## Mo((CH3)3CN)2(C2H5)Cl adsorbed on Mo(110)
rev-vdW-DF2 results
remark: a bond is so stretched that an adsorbate may be little more than its pieces; some starts fell apart, so it may be short-lived
q_ads (Bader): -1.52 e
ΔWF on adsorption, 1.75 nm² per adsorbate: -0.98 eV
highest unscaled harmonic adsorbate frequency ω_max: 3025 cm⁻¹

## am-InGaZnO4 with a surface OH concentration of 6.9 per nm², O atom (in C6H15O3Si; bonded to C and Si; accepting an H bond from O; one of 2 alike) of the adsorbed product of the step O-H* + Si(OEt)4 → O-Si(OEt)3* + EtOH, coverage 0.86 × 10¹⁴ cm⁻²
PBEsol ΔSCF on r2SCAN+rVV10 geometries results
remark: not checked against measurements; one small patch, and a learned potential made the glass; the surface is metastable, as it has a lower form; the product may have lower forms
binding-energy shift ΔEb of the O 1s photoelectron line from that of O bound to C and Si in gaseous tetraethyl orthosilicate (TEOS): -0.48 eV

## amorphous Si3N4 with surface densities of 4.3 NH2 and 4.3 NH per nm², reaction [C6H5S]* + MoO2Cl2 → Cl* + [C6H5S]MoO2Cl at a full inhibitor layer of benzenethiol (bound by PhSH + NH2* → C6H5S* + NH3; 3.4 per nm²), A = 1.16 nm² per cell
r2SCAN+rVV10 results
remark: one patch of a glass that a learned potential made; the slab has a lower form
Mo–S distance of the forming or breaking bond in the activated complex: 2.46 angstrom
Cl–Si distance of the forming or breaking bond in the activated complex: 2.56 angstrom
Mo–Cl distance of the forming or breaking bond in the activated complex: 2.51 angstrom
S–Si distance of the forming or breaking bond in the activated complex: 2.64 angstrom

## Al(Me-amd)(C2H5)2* on mixed Al/Co-terminated CoAl(110), Me-amd: N,N'-dimethylacetamidinate
r2SCAN+rVV10//rev-vdW-DF2 results
remark: the same calculation in rev-vdW-DF2 missed its lab check on binding energies; the slab's lower magnetic state isn't used
adsorption Gibbs free energy ΔG_ads(T, p) at T = 200 °C and p = 10 Pa, harmonic approximation: -0.52 eV
adsorption Gibbs free energy ΔG_ads(T, p) at T = 300 °C and p = 10 Pa, harmonic approximation: -0.16 eV
adsorption Gibbs free energy ΔG_ads(T, p) at T = 400 °C and p = 10 Pa, harmonic approximation: 0.19 eV

## α-alumina in R-3c, No. 167, Fe_Al, q = +2, S = 3/2, approximately C3 symmetry
DD-PBE0 on HSE06 geometries results
total spin-up minus spin-down population of the Al atoms: 0.03 electrons
total spin-up minus spin-down population of the Fe atoms: 3.03 electrons
total spin-up minus spin-down population of the O atoms: -0.07 electrons

## monoclinic ZrO2 (P21/c) alloyed with Mg and Mo at 3.12% and 3.12% of the metal sites, respectively, relaxed lattice parameters and positions (zero stress), one Zr30MgMoO64 SQS, no configurational averaging
r2SCAN+rVV10 results
monoclinic angle β: 99.0 deg
cell volume per cation: 34.82 Å^3

## Ta in Im-3m, under a constant hydrostatic pressure of 4 GPa, in tension along [100], other stresses relaxed, stress and strain counted from the hydrostatic state
r²SCAN results
remark: not checked against measurements
ideal tensile strength σ_ideal at the first Cauchy stress maximum: 14.8 GPa
engineering strain corresponding to the ideal tensile strength: 16.5 %

## OSiO adsorbed on the Si-terminated (112) surface of tetragonal MoSi2
rev-vdW-DF2 results
remark: this method missed its lab check; the surface itself rearranges
E_f [H2O(g)/SiH4(g)/H2(g) reference]: -2.67 eV